DFT results

According to r2SCAN+rVV10, RbAgTe in P4/nmm has a total magnetic moment per atom of 0.00 μ_B/atom.
According to r2SCAN+rVV10, PSe<sub>2</sub>Zr<sub>2</sub> in R-3m has a total magnetic moment per atom of 0.00 μ_B/atom.
At the LAK level, MgP<sub>2</sub>Sr<sub>2</sub> in Ibam shows a total magnetic moment per atom of 0.00 μ_B/atom.
According to DFT (PBE), BaI<sub>6</sub> in P4/mcc has a total magnetic moment per atom of 0.00 μ_B/atom.
According to DFT (r2SCAN), Co3Pt in Pm-3m has a total magnetic moment per atom of 1.59 μ_B/atom.
According to r2SCAN+U, BaCo4O8 in R-3 has a total magnetic moment per atom of 0.00 μ_B/atom.
At the r2SCAN+U level, Hf2Mo2I5Cl9 in P1 shows a total magnetic moment per atom of 0.00 μ_B/atom.
According to DFT (r2SCAN), MnPd<sub>2</sub>Sc in Fm-3m has a total magnetic moment per atom of 1.13 μ_B/atom.